DFT results

Compound & Space group & Method & Remark & Energy of formation [eV per atom] \\
\hline
TaPtS$_4$ & P2/m & DFT-PBE & doubtful: it includes the strain energy of another functional's geometry & -0.64 \\